Calculations on an O atom (of a hydroxyl; neighbours Ga at 1.88 Å (which has 4 O), Ga at 2.06 Å (6 O), In at 2.57 Å (6 O); H at 1.015 Å; 1.01 Å from the defect) at interstitial H (charge -1; as a hydroxyl; nearest metals Ga at 2.4 Å, Ga at 2.5 Å, Ga at 2.7 Å, In at 2.8 Å and Ga at 2.9 Å) in InGaZnO<sub>4</sub> in the amorphous state with LAK on r²SCAN geometries (remark: such values missed their lab check; a learned potential made the glass; it may ionize in a larger cell; metals trap two of the electrons, and in HSE06 such forms are almost never as stable as charge +1) yield an electric quadrupole coupling constant C_Q of the O-17 nucleus of 4.57 MHz and an asymmetry parameter η of the electric field gradient tensor of 0.72.